First-principles data

With r²SCAN, we obtain for Sc5Pt4Al (P4/mmm) a reflectance (450 nm) of 28 %, a reflectance (550 nm) of 48 %, a reflectance (633 nm) of 58 % and a reflectance (650 nm) of 59 %. Calculations on Mg2TeSe (P4/mmm) with r²SCAN yield a gap slope with pressure of 15.2 meV/GPa, a calculated gap slope with log volume of -0.86 eV, a calculated least direct gap slope with log volume of -1.14 eV and a hydrostatic bulk modulus of 56.7 GPa. Calculations on Ca2Ni2O5 (Pbam) with r2SCAN+U (remark: metallic, and in good metals electrons carry most of the heat) yield a bulk over shear modulus of 2.22, a longitudinal sound speed of 6.53 km/s, a transverse sound speed of 3.46 km/s, a mean sound speed of 3.87 km/s, a Debye temperature of 516 K and a minimum lattice thermal conductivity of 1.5 W/(m K). Calculations on RbPu(AsO4)2 (C2/m) with r2SCAN+U yield a net magnetic moment of 0.25 μB/atom. With r2SCAN+U+rVV10, we obtain for Tl3Mn2Br2Cl5 (I4/mmm) an electron mass (in the ab plane) of 0.39 m_e and an electron mass (along c) of 9.7 m_e. Calculations on K2LiEuCl6 (Fm-3m) with r2SCAN+rVV10 yield a formation energy of -2.27 eV/atom. Calculations on Sr2ZrTe4 (Pbam) with r2SCAN+rVV10 yield a hole mass (along b) of 0.37 m_e, a hole mass (along c) of 0.42 m_e and a hole mass (along a) of 0.88 m_e. Calculations on Pt5ZnGa2 (Cmmm) with r²SCAN yield an elastic constant (C11) of 283 GPa, an elastic constant (C12) of 183 GPa, an elastic constant (C13) of 181 GPa, an elastic constant (C22) of 306 GPa, an elastic constant (C23) of 170 GPa and an elastic constant (C33) of 305 GPa. Calculations on Pd2As (Cmc21) with r²SCAN yield a resistivity times mean free path along worst axis of 26.7 ×10⁻¹⁶ Ω m². Calculations on NiPd3O6 (Cmmm) with r2SCAN+U shifted to the HSE06 gap yield a calculated onset above band gap of 0.04 eV, an onset of direct absorption at 10 per μm of 1.87 eV, a direct absorption at 589 nm of 11 per μm and an efficiency of an ideal solar cell 0.5 μm thick by direct absorption of 27.6 %. Calculations on AsTe (Fm-3m) with r2SCAN+rVV10 yield a reflectance (450 nm) of 93 %, a reflectance (550 nm) of 94 %, a reflectance (633 nm) of 95 % and a reflectance (650 nm) of 95 %. Calculations on Rb2NiBr5 (I4mm) with r2SCAN+U+rVV10 yield a bulk modulus of 17 GPa.